formula & symmetry & case & method & remark & ΔE_sub [eV] \\
\hline
hafnium titanium nitride HfTi5N5 & C2/m & W-for-Hf substitution, substituted fraction x = 1/4 & GAM & doubtful: it includes the strain energy of another functional's geometry & 3.53 \\